{"formula": "CH adsorbed on Ir(111) precovered with 5.8 CH3C per nm²", "case": "1.03 nm² cell", "xc": "RPBE//rev-vdW-DF2", "remark": "the same calculation in rev-vdW-DF2 missed its lab check on clean surfaces", "formation energy with CH₄(g) and H₂(g) as reference states [eV]": 1.30, "ΔE_ads relative to the clean surface (positive = weaker adsorption) [eV]": 0.48}
{"formula": "RuO(cymene) adsorbed on Ru(10-11)", "case": "cymene: p-cymene", "xc": "rev-vdW-DF2", "remark": "this method missed its lab check; an adsorbate's ring lies on the surface, and has nearly left its metal", "ΔEf [Ru(s), CH₄(g), H₂O(g), H₂(g) reference] [eV]": 6.39}
{"formula": "CH₂OH on (CH₃)₃CN-precovered Mo(321) (3.0 (CH₃)₃CN/nm²)", "case": "slab area 1.67 × 10⁻¹⁴ cm² per cell", "xc": "optB88-vdW//rev-vdW-DF2", "remark": "the same calculation in rev-vdW-DF2 missed its lab check on clean surfaces; the layer has a lower arrangement that the search missed; the search may have missed a lower arrangement of the layer", "formation energy taking CH₄(g), H₂O(g) and H₂(g) as reference states [eV]": 0.35}
{"formula": "N vacancy near the interface of SiO₂ on polar GaN surfaces", "case": "3.2 Å into the GaN from interface 2, the N face, (000-1), of GaN against SiO2, at a site bonded to 4 Ga, Fermi level at the VBM of GaN, against N2 molecules", "xc": "HISS", "remark": "one site in one model; not converged with the cell's size; not checked against measurements", "defect formation energy E_f for q = +3 [eV]": -1.58, "defect formation energy E_f for q = +2 [eV]": -0.30}